Simulation summary

Co1 H11 Na1 Zr2 (C2/m) by PBE → average first-shell bond length around the H site 1.950 angstrom